{"compound": "O2_ads → 2 O_ads on Ru(0001) (preadsorbed acac, 2.5 nm⁻²)", "system": "1.59 nm² cell, acac: acetylacetonate", "method": "optB88-vdW//rev-vdW-DF2", "remark": "the same calculation in rev-vdW-DF2 missed its lab check on clean surfaces' barriers; an adsorbed state may be short-lived; the barrier may be far too high, as the top wasn't joined to the reactant; no saddle, as the path falls straight to the products", "maximum energy along the proposed reaction path, relative to the adsorbed reactant [eV]": 0.24}